| Compound | Space group | System | Method | Result |
|---|---|---|---|---|
| KCrV2O7 | P2/c | at 300 kelvin | r2SCAN+U | median speed (heat carriers along the worst direction) 1.2 km/s; median lifetime (heat carriers along the worst direction) 7.3 ps |
| HgZnTe2 | Cm | - | r2SCAN+rVV10 | mean phonon frequency (Hg) 61 cm-1; mean phonon frequency (Zn) 135 cm-1; mean phonon frequency (Te) 113 cm-1 |
| AuAlS2 | P63/mmc | at 300 kelvin | r2SCAN | median free path (heat carriers) 73 nm; median speed (heat carriers) 3.4 km/s; median lifetime (heat carriers) 22 ps |
| RhSF | P3m1 | - | r2SCAN and r2SCAN+rVV10 | highest polar longitudinal frequency 472 cm-1 |